DFT results

SevenNet-0 (machine-learned potential) run on CsAgI2 (P4/nmm) finished: ΔE_f = -1.03 eV/atom
DFT-PBEsol run on orthorhombic TaAg2 (Cmcm) finished: ΔE_f = 0.37 eV/atom
DFT-PBEsol run on cubic AlSb (F-43m) finished: ΔE_f = -0.11 eV/atom; vs measured: formation enthalpy = -50.4 kJ/mol, or -0.261 eV/atom (zincblende, 298.15 K)
rev-vdW-DF2 run on YRhAuCd (Pmmm) finished: ΔE_f = -0.54 eV/atom
r2SCAN+rVV10 run on monoclinic Sb2STeSe (P2/m) finished: ΔE_f = -0.25 eV/atom
TM run on trigonal GeGaAsS (P3m1) (remark: doubtful: it includes the strain energy of another functional's geometry) finished: ΔE_f = -0.34 eV/atom
PET-MAD-S 1.6 (machine-learned potential) run on TaNb5V4 (Amm2) finished: ΔE_f = 0.02 eV/atom
BLYP run on orthorhombic Hf4PtZn (Cmmm) (remark: doubtful: it includes the strain energy of another functional's geometry) finished: ΔE_f = -0.49 eV/atom